Simulation summary

4H-silicon carbide, point defect Co_i, 4H polytype, charge +1, 2 unpaired electrons, no free-carrier scattering, 1e20 defects/cm³ / PBEsol (partly with r²SCAN force constants) + T-matrix and Boltzmann transport (remark: the same calculation in r2SCAN missed its lab check on dopants that give free carriers; the defect's scattering is probably a little low; leaves out scattering by the defect's spin or reorientation) / defect contribution to the mean phonon scattering rate at 2 THz: 0.51 ns⁻¹ / defect contribution to the mean phonon scattering rate at 3 THz: 4.3 ns⁻¹ / defect contribution to the mean phonon scattering rate at 4 THz: 100 ns⁻¹ / defect contribution to the mean phonon scattering rate at 6 THz: 200 ns⁻¹ / defect contribution to the mean phonon scattering rate at 8 THz: 86 ns⁻¹ / defect contribution to the mean phonon scattering rate at 12 THz: 110 ns⁻¹
β-Si3N4(0001) surface with 6.0 NH2/nm² and 6.0 NH/nm², reaction N-H* + Al(NMe2)3 → N-Al(NMe2)2* + HNMe2 (first ligand exchange), 1.50 nm² cell / RPBE//r²SCAN+rVV10 (remark: r2SCAN+rVV10 missed its lab check on barriers) / forward barrier from the adsorbed state: 0.60 eV / TS energy relative to isolated reactants: 0.86 eV / reverse activation energy relative to the adsorbed products: 1.05 eV
SiCl4 adsorbed on Si-terminated tetragonal MoSi2(112) precovered with 4.0 N(CH3)2 per nm², 1.24 nm² cell / optB88-vdW//rev-vdW-DF2 (remark: the same calculation in rev-vdW-DF2 missed its lab check on clean surfaces) / energy of adsorption (negative = exothermic): -0.53 eV / ΔE_ads relative to the clean surface (positive = weaker adsorption): -0.01 eV
pristine rutile GeO2(110), etch step *Ge + *OH + HCl(g) → *Ge-Cl + H2O(g) (HCl turning OH into H2O; once the site has reacted with 1 HCl), 1.07 nm² cell / r²SCAN+rVV10 (remark: not checked against measurements; a better way to the gas may need less; sensitive to the slab's thickness) / effective activation energy Ea,eff (largest rise from any state to any subsequent state, desorption included): 2.28 eV
reactant-side complex (gas-phase ligand exchange, CuI + BCl3 → CuCl + BCl2I), singlet / r²SCAN-D4//ωB97X-D3(BJ) (remark: not checked against measurements) / 298 K enthalpy referenced to the isolated reactants: -83.7 kJ/mol
Al–Ti co-doped polar o-phase Hf0.5Zr0.5O2 (Pca2_1) with Al on 6.25% and Ti on 3.12% of cation sites, compensated by vacancies on 1.56% of O sites, stress-free, one quasi-random Zr15Hf14Al2TiO63 cell, uniform polarization reversal through the tetragonal structure / r²SCAN (remark: not checked against measurements; the tetragonal structure is distorted) / ferroelectric switching barrier: 53.1 meV per formula unit / energy of the switched state referenced to the as-built state, dopants staying on the same sites: 42.8 meV per formula unit / spontaneous polarization Ps (half the switched charge along c): 39.5 μC/cm2
LiF (100) surface, ligand transfer F* + CH3COCl → Cl* + CH3COF, which hands Cl to a top Li atom (originally bonded to 5 F), 1.18 nm² cell / transition-state theory on r²SCAN+rVV10 (remark: this method missed its lab check on barriers; a lower path may exist; the saddle may be that of another motion) / log10 of the rate per vacant site in s⁻¹ for barrier crossing from the gas phase, 1 Torr and 150 °C: -10.3 / log10 of the rate per vacant site in s⁻¹ for barrier crossing from the gas phase, 1 Torr and 250 °C: -8.1 / log10 of the rate per vacant site in s⁻¹ for barrier crossing from the gas phase, 1 Torr and 350 °C: -6.7 / log10 of the rate constant (s⁻¹) from the adsorbed state at 150 °C: -3.3 / log10 of the rate constant (s⁻¹) from the adsorbed state at 250 °C: -0.3 / log10 of the rate constant (s⁻¹) from the adsorbed state at 350 °C: 1.7
insertion AlF3(g) + GeH2(g) → Al(GeH2F)F2(g) / CCSD(T)//ωB97X-D3(BJ) (remark: the same calculation in ωB97M-V missed its lab check on activation energies; its basis overbinds saddles with such heavy atoms, so the barrier is probably too low) / H(TS) − ΣH(isolated starting reactants) at 298 K for step 2 of 2 on the singlet path: -43.5 kJ/mol
magnesia (MgO), N_O–H_i, charge -1, spin 1/2, about Cs symmetry, nucleus: Mg with 1 H at 1.85 Å, 1 N at 2.03 Å and 5 O at 2.09 to 2.26 Å, 1.85 Å from the atom with the most spin / DD-PBE0 on HSE06 geometries (remark: this charge is never the stable one; the isotropic part lacks core polarization) / isotropic hyperfine constant a(²⁵Mg): 0.30 MHz / anisotropic ²⁵Mg hyperfine coupling constant b (A∥ = a + 2b): -0.84 MHz
a shorted capacitor of wurtzite AlN (0001) between Ru(0001) electrodes, 8 cation planes thick, hcp Ru strained to fit the film, abrupt single-domain model, with 1/3 N removed for each outermost cation at its top interface, polarized away from the top interface / LDA on r²SCAN+rVV10 geometries (remark: the same calculation in HSE06 missed its lab check) / electron injection barrier at the electrode from which the polarization points away: 2.01 eV / electron Schottky barrier height with polarization pointing toward the interface: 2.77 eV / hole SBH at the interface on the tail side of the polarization vector: 2.33 eV / depth of the valence-band maximum below the electrode Fermi level (P toward the interface): 1.57 eV
gaseous VO(OEt)3, name: triethoxooxovanadium / binary-encounter-Bethe (BEB) theory on G0W0 levels//ωB97X-D3(BJ) (remark: not checked against measurements) / 100 eV total electron ionisation (EI) cross-section: 27.6 Å² / 200 eV total electron ionisation (EI) cross-section: 22.8 Å² / 500 eV total electron ionisation (EI) cross-section: 13.8 Å² / 1000 eV total electron ionisation (EI) cross-section: 8.46 Å²
amorphous In-Ga-Zn oxide (In:Ga:Zn = 1:1:4), Zn atom (with a share of the trapped electrons; neighbours O at 2.00, 2.01 and 2.03 Å; nearest metal Zn at 2.61 Å; 1.9 Å from the defect) at an O vacancy (charge 0; the missing O was bonded to 4 Zn; nearest metals Zn at 1.6 Å, Zn at 1.9 Å, Zn at 1.9 Å, Zn at 3.0 Å and In at 3.6 Å) / LAK ΔSCF on r²SCAN geometries (remark: not checked against measurements; a learned potential made the glass) / ΔBE(Zn 2p) relative to the Zn mean in the defect-free film: -0.02 eV
TiSi2O6 (amorphous), reaction Ti-O + NH3 → Ti-NH2 + H-O of one molecule with one Ti-O bond, at one 2.18 Å bond picked for a low product, with the attacked Ti bonded to 6 O, and the leaving O to 3 Ti at angles of 92° and 98° to the bond, with the molecule beside it, before it reacts / r²SCAN+rVV10 (remark: a learned potential made the glass; other bonds change too) / net atomic charge on the attacked Ti (Bader): 2.28 e / Bader charge of the leaving oxygen: -1.08 e / QTAIM charge of the molecule's N atom: -1.25 e / q_Bader(transferred H): 0.46 e
low-cristobalite SiO2(101) carrying 4.9 single (Q³) SiOH groups per 100 Å², reaction Ge-O-H* + GaMe3 → Ge-O-GaMe2* + CH4 (next cycle's ligand exchange; following O-H* + GeCl4 → O-GeCl3* + HCl and then O-GeCl3* + H2O → O-GeCl2(OH)* + HCl and then O-GeCl2(OH)* + H2O → O-GeCl(OH)2* + HCl and then O-GeCl(OH)2* + H2O → O-Ge(OH)3* + HCl; the grafted Ge is bonded to one O of the surface), 1.63 nm² cell / HSE06-D3(BJ)//r²SCAN+rVV10 / lowest unoccupied energy level of the product slab with respect to vacuum, without any gaseous by-product: -1.42 eV
gaseous GeH3(OMe), name: methoxygermane / binary-encounter-Bethe (BEB) theory on Hartree-Fock orbitals with an ωB97M-V threshold (remark: this method missed its lab check) / maximum total ionisation cross section by electron impact: 8.61 Å²
cubic yttria, point defect Cl_O, net spin 1 μB at charge 0 and 2 μB at charge -1 / r²SCAN (remark: the host also self-traps holes; such energies were too low in their lab check) / vertical optical emission energy, defect to valence band, charge -1 before capture: 3.20 eV
monoclinic P21/c HfO2 co-doped with Ba (3.12%) and W (3.12%) on the cation sublattice, stress-free, one quasi-random Hf30BaWO64 cell / r²SCAN / one third of the trace of the static dielectric tensor at fixed strain: 19.3 / lowest principal static dielectric constant at constant strain: 15.7 / intermediate principal low-frequency dielectric constant at constant strain, ionic plus electronic: 20.3 / highest principal component of the static clamped-strain permittivity: 22.1
aluminum nitride (AlN), Hf_Al–Sc_Al, in its lowest form at each charge / r²SCAN (remark: not checked against measurements) / lowest principal value of the defect elastic dipole, q = -1, Fermi energy at the valence-band maximum (expansion positive): 7.1 eV / middle principal elastic dipole moment at charge -1, Fermi level at VBM (sign convention: positive expands the crystal): 31.2 eV / maximum eigenvalue of the elastic dipole tensor Pij for q = -1 and EF = E_VBM (positive = expansive): 31.5 eV
otherwise H-terminated diamond (111) surface, reaction PH3(g) → PH2* + H* (dissociative adsorption) at two neighbouring top atoms (bare C and bare C), 0.88 nm² cell / r²SCAN+rVV10 (remark: this method missed its lab check on barriers; a spin crossing wasn't calculated; its electronic state is in doubt) / Ea (relative to the adsorbed state): 0.03 eV / reverse activation barrier Ea(rev): 3.03 eV / overall kinetic barrier (largest cumulative energy climb between any state and a later one): 0.03 eV
regular Si atom (as a self-trapping site) near the interface of SiO2 on Si(001), 4.0 Å into the amorphous SiO2 from interface 2, at a site bonded to 4 O / HSE06 (remark: one site in one model) / net spin polarization N↑ − N↓ in charge state 0: 0.00 μB
ruthenium metal (Ru) (P63/mmc), (0001) cleavage through a layer of substitutional As on Ru sites, 3.95 As per nm² or 1 per 4 primitive cells of the plane, neutral cell, cut between atomic planes 2.13 Å apart / r²SCAN (remark: r2SCAN probably overstates the clean faces' magnetism) / maximum local magnetic moment at a rigid opening of 0.65 Å: 0.40 μB / maximum local magnetic moment at a rigid opening of 0.9 Å: 0.52 μB / maximum local magnetic moment at a rigid opening of 1.4 Å: 0.60 μB / maximum local magnetic moment at a rigid opening of 2.2 Å: 0.63 μB / maximum local magnetic moment at large rigid separation: 0.62 μB
CO adsorbed on a (211) rhodium surface already carrying 9.4 CO per square nanometer, 1.07 nm² cell / optB88-vdW//rev-vdW-DF2 (remark: the same calculation in rev-vdW-DF2 missed its lab check on clean surfaces) / energy of adsorption (negative = exothermic): -1.49 eV / ΔE_ads relative to the clean surface (positive = weaker adsorption): 0.63 eV
sphalerite (zinc sulphide), point defect Pb_Zn, net spin 0 μB at charge +2 and 1 μB at charge +1 / DD-r²SCAN / (+1/+2) CTL above the VBM: 0.82 eV / (+1/+2) CTL below the CBM: 3.11 eV
bilayer of boron phosphide on WSSe (Se-W-S from the bottom) with its upper layer shifted 1/6 of the cell's long diagonal from AbA Ac stacking, sites lettered from the bottom, anions in capitals, strained to a common lattice, AbA Ba is at 1/3 / r²SCAN+rVV10 (remark: not checked against measurements) / energy referenced to the AbA Ba stacking configuration: 12.66 meV per unit cell / vdW gap d_vdW (atomic plane to atomic plane): 3.647 angstrom / Δφ (electrostatic potential in vacuum, above minus below): -637.5 mV
oxygen-vacancy–hydrogen complex near the interface of m-HfO2(001) grown on a-SiO2, 0.5 Å into the monoclinic HfO2 from interface 2 / r²SCAN (remark: one site in one model; a metastable level in HSE06; the passivant doesn't stay bonded at the defect; includes a wider rearrangement of the stack; its depth differs with its charge; the same calculation in HSE06 missed its lab check) / +3/+2 transition energy with respect to the valence-band top of monoclinic HfO2: 2.42 eV / +2/+1 transition energy with respect to the valence-band top of monoclinic HfO2: 1.16 eV
pristine (100) face of TiN, ordered monolayer of the thiol C6HF5S (R-SH → RS* + ½ H2, R = pentafluorophenyl), 2.8 molecules per nm², 1 per cell / r²SCAN+rVV10 on rev-vdW-DF2 geometries (remark: this kind of calculation missed its lab check; such changes were mostly too negative) / overlayer-induced change in work function ΔW: 2.01 eV
the reaction SiCl* → Cl* + Si* on Si-terminated tetragonal WSi2(112) precovered with 12.1 O per nm², 1.24 nm² cell / RPBE//rev-vdW-DF2 (remark: the surface itself rearranges; the layer rearranges into a higher form than its reference, and a lower one may exist; the barrier may be far too high, as the path may not begin at the reactant's lowest pose; the saddle has no imaginary mode on a rigid slab; may include a further rebuilding of the surface; the products may have a lower form, or attract) / activation energy of the reverse reaction from the separately adsorbed products: 0.73 eV
reaction Al(iPr-amd)Cl* → AlCl* + iPr-amd* on Al-terminated Ni2Al3(10-11), iPr-amd: N,N'-diisopropylacetamidinate / harmonic transition-state theory on r²SCAN+rVV10//rev-vdW-DF2 (remark: the same calculation in rev-vdW-DF2 missed its lab check on barriers) / 200 °C forward rate constant, log10(k/s⁻¹): -0.5 / 300 °C forward rate constant, log10(k/s⁻¹): 2.0 / 400 °C forward rate constant, log10(k/s⁻¹): 3.8 / log10(k_rev/s⁻¹) at 300 °C, per site at unit coverages: 0.1
wurtzite GaN (P63mc), In on Ga's site next to Mn on Ga's site, charge +1, spin 3/2, about C1 symmetry, nucleus: Mn with 4 N at 1.86 to 1.93 Å, part of the defect and with the most spin / HSE06 (remark: transition-metal guests' couplings missed their lab check; the orbital term is left out, and may be large) / ⁵⁵Mn isotropic hyperfine coupling constant: -84.0 MHz / uniaxial hyperfine parameter b of manganese-55 (defined by A∥ = a + 2b): -23.4 MHz
silicon (Si), Au_Si–In_Si, charge -1, spin 1/2, about Cs symmetry, nucleus: Si with 3 Si at 2.32 to 2.35 Å and 1 Au at 2.35 Å, 4.13 Å from the atom with the most spin / DD-PBE0 on HSE06 geometries / atomic spin population (Voronoi partitioning): 0.011 electrons
a-In–Ga–Zn–O with cation ratio In:Ga:Zn = 3:1:1, O atom (bonded to 1 In and 2 Ga; to 2 In and 2 Ga without the defect; 3.05 Å from the defect) at an O vacancy holding one H (charge +1; as H on metal; the missing O was bonded to 2 In and 1 Ga; nearest metals Ga at 1.8 Å, In at 2.1 Å, In at 2.6 Å, In at 3.2 Å and In at 3.7 Å) / r²SCAN (remark: not checked against measurements; a learned potential made the glass; without the cell's charged background, about 0.2 eV higher per unit of positive charge; with the core hole its sign may differ) / initial-state chemical shift of the O 1s binding energy from its mean in the defect-free film: 0.59 eV / O 1s binding energy shift without final-state effects, relative to the same atom in the absence of the defect: -0.01 eV
HfO2 (P42/nmc), cleavage on the (100) plane, tetragonal structure, cut between atomic planes 1.79 Å apart, with Hf and O outermost on both sides / r²SCAN (remark: on a k-mesh that may miss the band edges) / calculated energy gap Eg with the separation across the cleavage plane rigidly increased by 1.4 Å: 3.48 eV / calculated energy gap Eg with the separation across the cleavage plane rigidly increased by 1.9 Å: 2.71 eV / calculated energy gap Eg with the separation across the cleavage plane rigidly increased by 2.6 Å: 2.18 eV / calculated energy gap Eg with the separation across the cleavage plane rigidly increased by 3.6 Å: 2.00 eV